DFT results

Within r2SCAN+SOC, Ba2Ga3Si in Amm2 is found to have an average volume per atom of 27.8 Å^3/atom.

Within PET-OMat-S (machine-learned potential), Ni5Al3 in Cmmm (+2% biaxial strain parallel to (100)) is found to have an average volume per atom of 11.7 Å^3/atom.